| Formula | Symmetry | Case | Method | Remark | Specific surface energy [J/m2] | expt. |
|---|---|---|---|---|---|---|
| Hf2TaC3 (hafnium tantalum carbide) | Immm, #71 | (001) face, d_slab = 14.5 Å | PET-OMAD-S (machine-learned potential) | - | 3.37 | - |
| rhombohedral BiAlO3 | - | (11-20) face, d_slab = 8.1 Å | GGA-PBEsol | doubtful: it includes the strain energy of another functional's geometry | 1.32 | - |
| L10 CoNi | - | (110) face, d_slab = 8.6 Å | DFT-LDA | doubtful: it includes the strain energy of another functional's geometry | 3.05 | - |
| WSiGe | Pmmn | (010) surface, 12.1 Å film | MACE-MPA-0 (machine-learned potential) | - | 1.66 | - |
| W3Re | R-3m | (0001) surface, 4.5 Å film | GGA-PBEsol | - | 3.80 | - |
| NiCoS2 | P-3m1 | (10-10) surface, 11.6 Å film | GGA-PBE | doubtful: it includes the strain energy of another functional's geometry | 0.36 | - |
| rock-salt titanium nitride | - | (001) face, d_slab = 8.4 Å | r2SCAN meta-GGA | doubtful: it includes the strain energy of another functional's geometry | 1.51 | - |
| InGaAlP3 (indium gallium aluminum phosphide) | Cm, #8 | (010) face, d_slab = 7.9 Å | SevenNet-0+D3(BJ) (machine-learned potential) | - | 0.93 | - |
| V2RuCoGe2 (vanadium ruthenium cobalt germanide) | Pmn21, #31 | (100) face, d_slab = 3.8 Å | r2SCAN meta-GGA | - | 1.84 | - |
| NiAs-type titanium arsenide | - | (11-20) face, d_slab = 9.0 Å | PET-OMat-S (machine-learned potential) | - | 1.26 | - |
| CoNiGeSi | Pmm2, #25 | (110) face, d_slab = 9.0 Å | SevenNet-0 (machine-learned potential) | - | 0.69 | - |
| Cs-Rb compound Cs2Rb | Fmmm, #69 | (010) face, d_slab = 7.5 Å | PET-OMat-S (machine-learned potential) | - | 0.03 | - |
| beta-Sn-type indium antimonide | - | (100) face, d_slab = 8.7 Å | DFT-LDA | - | 0.55 | - |
| alpha-quartz germanium dioxide | - | (0001) face, d_slab = 7.7 Å | GGA-PBE | - | 0.82 | - |
| rutile titanium dioxide | P42/mnm, #136 | (110) face, d_slab = 9.7 Å | SevenNet-l3i5+D3(BJ) (machine-learned potential) | - | 1.10 | TiO2 (rutile, P42/mnm): mean surface energy = 2.2 J/m² (anhydrous surface) |
| Te2Se | C2, #5 | (100) face, d_slab = 10.8 Å | PBE+D3 | - | 0.33 | - |
| hexagonal close-packed rhodium | - | (11-20) face, d_slab = 5.5 Å | DFT-LDA | doubtful: it includes the strain energy of another functional's geometry | 3.09 | - |
| W4Re | R-3m | (0001) surface, 13.6 Å film | r2SCAN meta-GGA | doubtful: it includes the strain energy of another functional's geometry | 3.71 | - |
| ZrPtSi2 (zirconium platinum silicide) | Pmc21, #26 | (010) face, d_slab = 13.9 Å | GGA-PBEsol | - | 2.53 | - |
| MnSiSb2 | P3m1, #156 | (11-20) face, d_slab = 4.0 Å | DFT-LDA | doubtful: it includes the strain energy of another functional's geometry | 0.65 | - |
| NaGe2N3 | Cmc21, #36 | (110) face, d_slab = 10.1 Å | GGA-PBE | - | 1.04 | - |
| Pd7Ga3 | C2/m | (010) surface, 6.2 Å film | vdW-DF | doubtful: it includes the strain energy of another functional's geometry | 1.19 | - |
| niobium pentoxide (Nb2O5) | Pmmn, #59 | (010) face, d_slab = 12.9 Å | r²SCAN+D3(BJ) | - | 0.93 | - |
| gallium antimonide (GaSb) | I-4m2, #119 | (100) face, d_slab = 13.9 Å | r2SCAN meta-GGA | doubtful: it includes the strain energy of another functional's geometry | 0.39 | - |
| rhombohedral bismuth | - | (0001) face, d_slab = 11.6 Å | GGA-PBE | doubtful: it includes the strain energy of another functional's geometry | 0.15 | Bi (phase not stated): mean surface energy = 0.55 J/m² (523 K) |
| Mn2AlB2 MAB phase | Cmmm | (100) surface, 7.2 Å film | GGA-PBE | - | 3.13 | - |
| MnP-type nickel monosilicide | Pnma, #62 | (001) face, d_slab = 13.8 Å | GGA-PBE | doubtful: it includes the strain energy of another functional's geometry | 1.95 | - |
| Fe-Co-Ni compound FeCo2Ni | I-4m2, #119 | (100) face, d_slab = 3.5 Å | GGA-PBEsol | - | 2.80 | - |
| MgZn5O6 (magnesium zinc oxide) | P31m, #157 | (10-10) face, d_slab = 9.7 Å | PBE+D3 | doubtful: it includes the strain energy of another functional's geometry | 1.28 | - |
| MoWN2 (molybdenum tungsten nitride) | P-6m2, #187 | (11-20) face, d_slab = 5.7 Å | r2SCAN meta-GGA | - | 1.96 | - |
| GaAlNAs | P3m1 | (11-20) surface, 10.8 Å film | r2SCAN meta-GGA | - | -0.03 | - |
| Ga3P2As | Imm2, #44 | (010) face, d_slab = 5.8 Å | MACE-MPA-0+D3(BJ) (machine-learned potential) | - | 1.04 | - |